Computed values

| crystal | system | method | remark | result |
|---|---|---|---|---|
| aqueous-phase acidic hydrolysis of the silicon–nitrogen bond by H3O⁺ in silicon nitride modeled as the Si(NH2)2F-N(SiH3)2 cluster | 3 added explicit waters, c(etchant) = 1 mol/L, along the associative path | PBE0-D3(BJ)/SMD//B3LYP-D4 | this method missed its lab check; the change with temperature is unreliable; probably overstates the barrier, as another protonated group would leave first; ωB97M-V's Si-N barriers are far below those from measured etch rates | base-10 logarithm of the per-bond Eyring rate in s⁻¹ at 80 °C and an etchant concentration of 1 mol L⁻¹ 5.7; base-10 logarithm of the per-bond Eyring rate in s⁻¹ at 160 °C and an etchant concentration of 1 mol L⁻¹ 6.5 |
| the aqueous cleavage of the Si-Si bond of Si(OH)3-SiH3 (a cluster model of silicon) by HF | 3 further explicit waters, etchant at 1 mol/L, associative path | r2SCAN-D4/SMD//B3LYP-D4 | this method missed its lab check; the change with temperature is unreliable | base-10 logarithm of the per-bond Eyring rate in s⁻¹ at 80 °C and an etchant concentration of 1 mol L⁻¹ 1.4 |
| aqueous cleavage of the Si-Si bond of Si(OH)-Si at a corner of a ten-atom cage cut from silicon and capped with H, as on a (111) face (a cluster model of silicon) by water | in neat water with 3 additional explicit waters, associative route | ωB97M-V/C-PCM//B3LYP-D4 | this method missed its lab check; the change with temperature is unreliable | log10 k (Eyring, per bond, k in s⁻¹, 80 °C, pure water) -5.3; log10 k (Eyring, per bond, k in s⁻¹, 160 °C, pure water) -3.6 |
| Zn–O cleavage by HF(aq) in Zn(OH)(H2O)2–OIn(OH)2(H2O) (In, Ga, Zn or Sn oxide model cluster, e.g. for IGZO or ITO) | explicit solvation by 3 further H2O, 1 mol dm⁻³ etchant, mechanism in which the metal first coordinates the new ligand | LC-ωPBE-D3(BJ)/SMD//B3LYP-D4 | this method missed its lab check; the change with temperature is unreliable; the metal has fewer neighbors than in many solids, so may react far more easily than its film; the metal may hold too few waters; ωB97M-V's barriers on metals are below measured ones; forms with a further bridge, which can be much lower, were left out | base-10 logarithm of the per-bond Eyring rate in s⁻¹ at 80 °C and an etchant concentration of 1 mol L⁻¹ 7.8 |
| Si–Si bond scission in SiH(SiH3)2-SiH3 (Si cluster model) by aqueous HF in the presence of HCl | explicit solvation by 3 extra waters, 1 molar etchant in preassociated form, direct channel, not via an adduct | DLPNO-CCSD(T)/CBS//B3LYP-D4 plus ωB97M-V/SMD solvation | this method missed its lab check; the change with temperature is unreliable | log10 of the per-bond transition state theory rate in s⁻¹ at 80 °C with 1 M preformed etchant complex -8.8 |
| scission of the Si-N bond of SiF3-N(SiH3)2 (a Si3N4 model cluster) by H2F3⁻ in aqueous solution | 3 added explicit waters, c(etchant) = 1 mol/L, along the associative path | r2SCAN-D4/SMD//B3LYP-D4 | this method missed its lab check; the change with temperature is unreliable; ωB97M-V's Si-N barriers are far below those from measured etch rates | base-10 logarithm of the per-bond Eyring rate in s⁻¹ at 80 °C and an etchant concentration of 1 mol L⁻¹ 7.2 |
| aqueous cleavage of the Si-N bond of Si(NHSiH3)2F-NHSiH3 (a cluster model of silicon nitride) by water (helped by NH4⁺) | 3 added explicit waters, c(etchant) = 1 mol/L, along the associative path | PBE0-D3(BJ)/SMD//B3LYP-D4 | this method missed its lab check; the change with temperature is unreliable; ωB97M-V's Si-N barriers are far below those from measured etch rates | base-10 logarithm of the per-bond Eyring rate in s⁻¹ at 80 °C and an etchant concentration of 1 mol L⁻¹ 0.9 |
| aqueous-phase silicon–oxygen bond cleavage by H3PO4 in hydrogen silsesquioxane modeled as the SiH2(OH)–OSiH3 cluster | 3 added explicit waters, c(etchant) = 1 mol/L, along the associative path | ωB97M-V/C-PCM//B3LYP-D4 | this method missed its lab check; the change with temperature is unreliable | base-10 logarithm of the per-bond Eyring rate in s⁻¹ at 80 °C and an etchant concentration of 1 mol L⁻¹ 2.1; base-10 logarithm of the per-bond Eyring rate in s⁻¹ at 160 °C and an etchant concentration of 1 mol L⁻¹ 2.1 |
| splitting of the germanium model compound Ge(GeH3)(OH)2-GeH3 at the Ge-Ge bond by the H2F3⁻ anion in water | 3 added explicit waters, c(etchant) = 1 mol/L, along the associative path | ωB97M-V/C-PCM//B3LYP-D4 | this method missed its lab check; the change with temperature is unreliable; ωB97M-V's barriers for Ge and SiGe are far above those from measured etch rates | base-10 logarithm of the per-bond Eyring rate in s⁻¹ at 80 °C and an etchant concentration of 1 mol L⁻¹ -6.2 |
| the aqueous cleavage of the B-O bond of B(OH)F-OSi(OH)3 (a cluster model of borosilicate glass) by F⁻ | 3 further explicit waters, etchant at 1 mol/L, associative path | DLPNO-CCSD(T)/CBS//B3LYP-D4 plus ωB97M-V/SMD solvation | this method missed its lab check; the change with temperature is unreliable; rough, as its top isn't a saddle | base-10 logarithm of the per-bond Eyring rate in s⁻¹ at 80 °C and an etchant concentration of 1 mol L⁻¹ -1.5 |
| Ge-H oxidation of Ge(OH)3-H by H2O2(aq) | 3 more waters included explicitly, 1 mol dm⁻³ etchant, oxidation proceeds stepwise | ωB97M-V/C-PCM//B3LYP-D4 | this method missed its lab check; the change with temperature is unreliable; probably too high, as this functional overestimates saddles with a long O-O bond; ωB97M-V's barriers for Ge and SiGe are far above those from measured etch rates | base-10 logarithm of the per-bond Eyring rate in s⁻¹ at 80 °C and an etchant concentration of 1 mol L⁻¹ -8.7 |
| aqueous cleavage of the Si-O bond of Si(OSi(OH)3)2(OH)-OSi(OH)3 (a cluster model of SiO2) by water | in neat water with 3 additional explicit waters, associative route | r2SCAN-D4/SMD//B3LYP-D4 | this method missed its lab check; the change with temperature is unreliable | log10 k (Eyring, per bond, k in s⁻¹, 80 °C, pure water) 0.9; log10 k (Eyring, per bond, k in s⁻¹, 160 °C, pure water) 1.1 |
| the aqueous cleavage of the Sn-O bond of Sn(OH)3-OSn(OH)3 (a cluster model of SnO2) by water | 1 further explicit water, in pure water, hydrolysis | LC-ωPBE-D3(BJ)/SMD//B3LYP-D4 | this method missed its lab check; the change with temperature is unreliable; the metal has fewer neighbors than in many solids, so may react far more easily than its film; the metal may hold too few waters; ωB97M-V's barriers on metals are below measured ones; forms with a further bridge, which can be much lower, were left out | log10 k (Eyring, per bond, k in s⁻¹, 80 °C, pure water) 8.0; log10 k (Eyring, per bond, k in s⁻¹, 160 °C, pure water) 8.9 |
| Si(OH)3-OB(OH)2 + H3O⁺ acid hydrolysis reaction in water (Si-O cleavage, borosilicate glass cluster model) | 3 added explicit waters, c(etchant) = 1 mol/L, along the associative path | PBE0-D3(BJ)/SMD//B3LYP-D4 | this method missed its lab check; the change with temperature is unreliable; probably too high, as the hydronium must stay beside the bond | base-10 logarithm of the per-bond Eyring rate in s⁻¹ at 80 °C and an etchant concentration of 1 mol L⁻¹ -1.2; base-10 logarithm of the per-bond Eyring rate in s⁻¹ at 160 °C and an etchant concentration of 1 mol L⁻¹ -0.5 |
| aqueous cleavage of the Ge-Ge bond of GeH2(GeH3)-GeH3 (a cluster model of germanium) by water (helped by ethylenediamine) | microsolvated by 3 additional H2O, c(etchant) = 1 mol/L, direct path without an adduct | PBE0-D3(BJ)/SMD//B3LYP-D4 | this method missed its lab check; the change with temperature is unreliable; ωB97M-V's barriers for Ge and SiGe are far above those from measured etch rates | base-10 logarithm of the per-bond Eyring rate in s⁻¹ at 80 °C and an etchant concentration of 1 mol L⁻¹ -6.3 |
| the aqueous cleavage of the Ti-N bond of Ti(NH2)3-NHTi(NH2)3 (a cluster model of a nitrogen-rich nitride of Ti) by water | 3 further explicit waters, in pure water, hydrolysis | ωB97M-V/C-PCM//B3LYP-D4 | this method missed its lab check; the change with temperature is unreliable; the metal has fewer neighbors than in many solids, so may react far more easily than its film; the metal may hold too few waters; ωB97M-V's barriers on metals are below measured ones; forms with a further bridge, which can be much lower, were left out | log10 k (Eyring, per bond, k in s⁻¹, 80 °C, pure water) 7.6; log10 k (Eyring, per bond, k in s⁻¹, 160 °C, pure water) 8.5 |
| the aqueous cleavage of the Si-H bond of SiH(SiH3)2-H (a cluster model of silicon) by HF with acetic acid | 3 further explicit waters, etchant at 1 mol/L, its parts already together, associative path | PBE0-D3(BJ)/SMD//B3LYP-D4 | this method missed its lab check; the change with temperature is unreliable | log10 of the per-bond transition state theory rate in s⁻¹ at 80 °C with 1 M preformed etchant complex -1.2 |
| Si(SiH3)2(OH)-SiH3 + 2 HF (aqueous Si–Si cleavage, Si cluster model) | reactants plus 3 explicit H2O, preformed etchant complex conc. 1 M, associative mechanism | ωB97M-V/C-PCM//B3LYP-D4 | this method missed its lab check; the change with temperature is unreliable | log10 of the per-bond transition state theory rate in s⁻¹ at 80 °C with 1 M preformed etchant complex -6.1 |
| aqueous Si-N bond rupture in the Si(OSiH3)2(OH)-NHSiH3 cluster model of Si oxynitride with HF2⁻ as the etching species | 3 added explicit waters, c(etchant) = 1 mol/L, along the associative path | PBE0-D3(BJ)/SMD//B3LYP-D4 | this method missed its lab check; the change with temperature is unreliable; a lower path may exist; ωB97M-V's Si-N barriers are far below those from measured etch rates | base-10 logarithm of the per-bond Eyring rate in s⁻¹ at 80 °C and an etchant concentration of 1 mol L⁻¹ 1.8 |
| the aqueous cleavage of the Si-N bond of SiF3-N(SiH3)2 (a cluster model of silicon nitride) by HO2⁻ (keeping its O-O bond) | 3 further explicit waters, etchant at 1 mol/L, associative path | PBE0-D3(BJ)/SMD//B3LYP-D4 | this method missed its lab check; the change with temperature is unreliable; ωB97M-V's Si-N barriers are far below those from measured etch rates | base-10 logarithm of the per-bond Eyring rate in s⁻¹ at 80 °C and an etchant concentration of 1 mol L⁻¹ 1.6 |
| Ge–H oxidation reaction between the germanium model cluster GeH(GeH3)2-H and H2O2 in water | 1 further explicit water, etchant at 1 mol/L, one-step oxidation | PBE0-D3(BJ)/SMD//B3LYP-D4 | this method missed its lab check; the change with temperature is unreliable; B3LYP-D4 and ωB97M-V disagree, so the saddle may be misplaced; ωB97M-V's barriers for Ge and SiGe are far above those from measured etch rates | base-10 logarithm of the per-bond Eyring rate in s⁻¹ at 80 °C and an etchant concentration of 1 mol L⁻¹ -6.9 |
| the aqueous cleavage of the Si-O bond of Si(OH)3-OSi(OH)3 (a cluster model of SiO2) by water (helped by H2SO4) | 3 further explicit waters, etchant at 1 mol/L, its parts already together, associative path | LC-ωPBE-D3(BJ)/SMD//B3LYP-D4 | this method missed its lab check; the change with temperature is unreliable | log10 of the per-bond transition state theory rate in s⁻¹ at 80 °C with 1 M preformed etchant complex 0.2; log10 of the per-bond transition state theory rate in s⁻¹ at 160 °C with 1 M preformed etchant complex 0.6 |
| the aqueous cleavage of the In-O bond of In(OH)2(H2O)-OSn(OH)3 (a cluster model of an oxide of In, Ga, Zn or Sn, such as IGZO or ITO) by H2O2 (keeping its O-O bond) | 3 further explicit waters, etchant at 1 mol/L, a path on which the metal first binds the new group | r2SCAN-D4/SMD//B3LYP-D4 | this method missed its lab check; the change with temperature is unreliable; the metal has fewer neighbors than in many solids, so may react far more easily than its film; the metal may hold too few waters; ωB97M-V's barriers on metals are below measured ones; forms with a further bridge, which can be much lower, were left out | base-10 logarithm of the per-bond Eyring rate in s⁻¹ at 80 °C and an etchant concentration of 1 mol L⁻¹ 7.5 |
| Si–O bond cleavage in SiF3-OSi(OH)F2 (a cluster model of SiO2) by HF in aqueous solution | 3 added explicit waters, c(etchant) = 1 mol/L, along the associative path | LC-ωPBE-D3(BJ)/SMD//B3LYP-D4 | this method missed its lab check; the change with temperature is unreliable | base-10 logarithm of the per-bond Eyring rate in s⁻¹ at 80 °C and an etchant concentration of 1 mol L⁻¹ 7.5 |
| the aqueous cleavage of the Ge-H bond of GeH2(SiH3)-H (a cluster model of SiGe) by HF | 3 further explicit waters, etchant at 1 mol/L, direct path with no adduct | r2SCAN-D4/SMD//B3LYP-D4 | this method missed its lab check; the change with temperature is unreliable; ωB97M-V's barriers for Ge and SiGe are far above those from measured etch rates | base-10 logarithm of the per-bond Eyring rate in s⁻¹ at 80 °C and an etchant concentration of 1 mol L⁻¹ -7.7 |
| the aqueous cleavage of the In-N bond of In(OH)2(H2O)-NHIn(OH)2(H2O) (a cluster model of InN) by HF with H3O⁺ | 3 further explicit waters, etchant at 1 mol/L, its parts already together, a path on which the metal first binds the new group | LC-ωPBE-D3(BJ)/SMD//B3LYP-D4 | this method missed its lab check; the change with temperature is unreliable; the metal has fewer neighbors than in many solids, so may react far more easily than its film; the metal may hold too few waters; ωB97M-V's barriers on metals are below measured ones; forms with a further bridge, which can be much lower, were left out | log10 of the per-bond transition state theory rate in s⁻¹ at 80 °C with 1 M preformed etchant complex 2.5 |
| Si-Si bond cleavage in Si(SiH3)2(OH)-SiH3 (a cluster model of silicon) by F⁻ in aqueous solution | no further explicit waters, etchant at 1 mol/L, associative path | r2SCAN-D4/SMD//B3LYP-D4 | this method missed its lab check; the change with temperature is unreliable; with so few waters the separated reactants lie too high, so the etchant seems too reactive | base-10 logarithm of the per-bond Eyring rate in s⁻¹ at 80 °C and an etchant concentration of 1 mol L⁻¹ 8.3 |
| GeH(GeH3)2-H oxidation at the Ge-H bond (Ge cluster model, oxidant: HO2⁻, solvent: water) | 1 further explicit water, etchant at 1 mol/L, one-step oxidation | PBE0-D3(BJ)/SMD//B3LYP-D4 | this method missed its lab check; the change with temperature is unreliable; with so few waters the separated reactants lie too high, so the etchant seems too reactive; ωB97M-V's barriers for Ge and SiGe are far above those from measured etch rates | base-10 logarithm of the per-bond Eyring rate in s⁻¹ at 80 °C and an etchant concentration of 1 mol L⁻¹ -4.2 |
| OH⁻-induced Si–N bond scission at the Si(OH)2-NH unit of the silicon nitride model ring Si(OH)2NH(SiH2NH)2 in water | 3 added explicit waters, c(etchant) = 1 mol/L, along the associative path | r2SCAN-D4/SMD//B3LYP-D4 | this method missed its lab check; the change with temperature is unreliable; ωB97M-V's Si-N barriers are far below those from measured etch rates | base-10 logarithm of the per-bond Eyring rate in s⁻¹ at 80 °C and an etchant concentration of 1 mol L⁻¹ 4.6 |
| the aqueous cleavage of the Si-O bond of Si-OH at a corner of the cube Si8O12, whose other corners bear H (a cluster model of SiO2) by HF2⁻ | 3 further explicit waters, etchant at 1 mol/L, associative path | PBE0-D3(BJ)/SMD//B3LYP-D4 | this method missed its lab check; the change with temperature is unreliable | base-10 logarithm of the per-bond Eyring rate in s⁻¹ at 80 °C and an etchant concentration of 1 mol L⁻¹ 1.8 |
| OH⁻ attack on a Ga(OH)2(H2O)-AsH2 cluster representing GaAs with Ga–As bond rupture in aqueous medium | 3 extra explicit H2O, [etchant] = 1 M, hydrolysis pathway | LC-ωPBE-D3(BJ)/SMD//B3LYP-D4 | this method missed its lab check; the change with temperature is unreliable; the metal has fewer neighbors than in many solids, so may react far more easily than its film; the metal may hold too few waters; ωB97M-V's barriers on metals are below measured ones | base-10 logarithm of the per-bond Eyring rate in s⁻¹ at 80 °C and an etchant concentration of 1 mol L⁻¹ 0.2 |
| the aqueous oxidation of the Si-Ge bond of SiHF2-GeH3 (a cluster model of SiGe) by peracetic acid | 3 further explicit waters, etchant at 1 mol/L, multistep oxidation | PBE0-D3(BJ)/SMD//B3LYP-D4 | this method missed its lab check; the change with temperature is unreliable; ωB97M-V's barriers for Ge and SiGe are far above those from measured etch rates | base-10 logarithm of the per-bond Eyring rate in s⁻¹ at 80 °C and an etchant concentration of 1 mol L⁻¹ 5.4 |